First-principles data

r2SCAN predicts that a neutral missing O atom (next to 1 Nb) in VNbMo₂O₁₀ (P4mm, no. 99) (28 atoms per supercell) has a density of states within about 0.4 eV of the Fermi level of 0.279 states/eV per atom, a spin polarisation near the Fermi level of 11.51 %, a net spin moment of the cell of 4.124 μB and a largest spin moment on one atom of 0.674 μB.
r2SCAN predicts that a neutral Au-on-Sn antisite (site 1 of 3) in Ba₂Au₃Sn₄As (P4̄m2, no. 115) (30 atoms per supercell) has a density of states within about 0.4 eV of the Fermi level of 0.419 states/eV per atom.
PBEsol gives GdNiGa (P6̄2m, no. 189) a density of states within about 0.4 eV of the Fermi level of 0.712 states/eV per atom, a spin polarisation near the Fermi level of -1.22 % and a largest spin moment on one atom of 6.808 μB.
r2SCAN gives FeIr₇ (I4/mmm, no. 139) a density of states within about 0.4 eV of the Fermi level of 0.816 states/eV per atom and a largest spin moment on one atom of 3.323 μB.
PBEsol predicts that a neutral missing vanadium atom in TaNb₄VC₃ (P1, no. 1) (36 atoms per supercell) has a density of states within about 0.4 eV of the Fermi level of 0.534 states/eV per atom.
BEEF-vdW predicts that a neutral Zr-on-Zn antisite in ZrMoZn₄ (F4̄3m, no. 216) (24 atoms per supercell) (remark: doubtful: the average over energy may be far from the value at the Fermi level itself, and can even change the other way) has a density of states within about 0.4 eV of the Fermi level of 0.632 states/eV per atom.
HSE06 predicts that Al substituting for Si (next to 1 C) in Ge3SiC (Cm) (16.7% Al) has a density of states within about 0.4 eV of the Fermi level of 0.057 states/eV per atom.
r²SCAN+SOC predicts that a neutral Ti vacancy (site 4 of 5) in Ti12PtIn3 (P4/mmm) (32-atom cell) has a density of states within about 0.4 eV of the Fermi level of 1.303 states/eV per atom.
rMGGAC gives δ′-NbN (P63/mmc) a density of states within about 0.4 eV of the Fermi level of 0.177 states/eV per atom.
r²SCAN+SOC predicts that the neutral Ag self-interstitial in Sr₂AgCu₃P₄ (P4̄m2, no. 115) (30 atoms per supercell) has a density of states within about 0.4 eV of the Fermi level of 0.309 states/eV per atom.
r2SCAN gives a Pb-on-Sn substitution in fluorite-type PtSn₂ (Fm3̄m, no. 225) (1/16 substitution) a density of states within about 0.4 eV of the Fermi level of 0.331 states/eV per atom.
r2SCAN predicts that Hf₃TiIr₁₂ (P4/mmm, no. 123) has a density of states within about 0.4 eV of the Fermi level of 0.707 states/eV per atom.